Simulation summary

r2SCAN gives sulfur at the Σ13 (320)[001] symmetric tilt boundary of face-centered cubic Cu (replacing copper 0.8 Å from the grain-boundary plane, one solute atom for every 0.69 nm²) (remark: this method missed its lab check; the solute relaxes over 1 Å off that site) an E_seg relative to a substitutional site in bulk Cu (negative if bound) of -0.64 eV.